Computed values

Task: estimate the r2SCAN+rVV10 result for a stack of two antiparallel PtSe2 monolayers slipping from the AbC AcB to the AbC BaC stacking sequence (with +2% biaxial strain applied, stacking notation starts at the bottom, capitals mark anions) (remark: not checked against measurements).
Answer: peak interlayer shear stress τ_max 541 MPa, 2D elastic coefficient C11 for an individual layer 76.8 N/m and 2D elastic coefficient C12 for an individual layer 17.3 N/m

Task: estimate the DFT-LDA result for an antiparallel bilayer of MgCl2 on H-MoTe2 sliding from AbA BaC to AbA CbA stacking (stacking sequence read from the bottom up, capital letters denote anions, lattice-matched by strain) (remark: not checked against measurements).
Answer: maximum interlayer shear stress τ_max (from AbA BaC stacking) 287 MPa

Q: What does DFT-LDA give for a parallel bilayer of PtSe2 on GaSe sliding from AbbA BcA to AbbA CaB stacking (sites lettered from the bottom, anions in capitals, strained to a common lattice) (remark: not checked against measurements)?
A: The peak interlayer shear stress (out of AbbA CaB stacking) is 426 MPa.

Task: estimate the DFT-LDA result for an antiparallel bilayer of GaS on H-MoTe2 sliding from AbA BaaB to AbA CbbC stacking (sites lettered from the bottom, anions in capitals, strained to a common lattice) (remark: not checked against measurements).
Answer: peak interlayer shear stress (out of AbA BaaB stacking) 509 MPa

Task: estimate the r2SCAN+rVV10 result for bilayer MoSe2 (0° twist, sliding from AbA BcB to AbA CaC) (with -1% biaxial strain applied, stacking notation starts at the bottom, capitals mark anions) (remark: not checked against measurements).
Answer: peak interlayer shear stress τ_max 412 MPa, 2D elastic coefficient C11 for an individual layer 130.0 N/m and 2D elastic coefficient C12 for an individual layer 29.5 N/m